ordered PbSe0.5Te0.5 (space group P-4m2, tetragonal) was studied in PET-OMat-S (machine-learned potential), where its formation enthalpy equals -0.32 eV per atom.